LiTaWO6 [P-421m] | r2SCAN | magnetic moment 0.0 Bohr magnetons per atom
tetragonal Ba3Bi2Zn2Sc2O5 [No. 139] | r2SCAN | magnetic moment 0.0 Bohr magnetons per atom
monoclinic Cs4NaSnWO3F9 [No. 6] | r2SCAN | magnetic moment 0.0 Bohr magnetons per atom
cubic CsBa2AlO4 [No. 198] | r2SCAN | magnetic moment 0.0 Bohr magnetons per atom